According to r2SCAN+rVV10, a slab model of the orthorhombic Pca21 HfO2 (111) surface (free-standing, 2 cation layers) (polar axis c, with 4 × (O replaced by 2 F) on each face per 45 Å² cell, faces named by its polarization as cut) (remark: not checked against measurements; the film left that phase as it relaxed, and what it became depends on the search; the phase may yet survive in DFT) has an interlayer relaxation between cation layers 1 and 2 relative to the bulk (numbered from the positive polar surface) of 9.7 %.
At the r2SCAN+rVV10 level, a vacuum-separated Hf0.5Zr0.5O2 (001) slab containing 6 cation planes and constructed from the tetragonal structure (space group P42/nmc) (indexed on a 3.6 × 3.6 × 5.2 Å cell, Hf and Zr in alternate planes, at -1.5% biaxial strain, bare) (remark: this method missed its lab check) shows a percentage change from bulk in the separation of cation layers 1 and 2 (labelled from the surface inwards, mean of upper and lower faces) of 1.9 %, a percentage change from bulk in the separation of cation layers 2 and 3 (labelled from the surface inwards, mean of upper and lower faces) of 0.9 % and a percentage change from bulk in the separation of cation layers 3 and 4 (labelled from the surface inwards, mean of upper and lower faces) of 0.6 %.
At the r2SCAN+rVV10 level, a slab model of the orthorhombic Pca21 ZrO2 (100) surface (free-standing, 6 cation layers) (polar axis c, at +3% biaxial strain, bare) (remark: this method missed its lab check; it may have no barrier to the lower form; only metastable) shows a bulk-referenced out-of-plane strain between cation planes 1 and 2 (labeled from the higher-vacuum-level side) of 5.7 %, a bulk-referenced out-of-plane strain between cation planes 2 and 3 (labeled from the higher-vacuum-level side) of 0.3 %, a bulk-referenced out-of-plane strain between cation planes 3 and 4 (labeled from the higher-vacuum-level side) of 0.8 %, a bulk-referenced out-of-plane strain between cation planes 4 and 5 (labeled from the higher-vacuum-level side) of 0.8 % and a bulk-referenced out-of-plane strain between cation planes 5 and 6 (labeled from the higher-vacuum-level side) of 0.6 %.